Computed values

1. Na6TiI8 (R-3m): r²SCAN+U+rVV10 Curie Weiss temperature -0.86 K
2. CaMn2P2 (P-3m1): r2SCAN Curie Weiss temperature -2060 K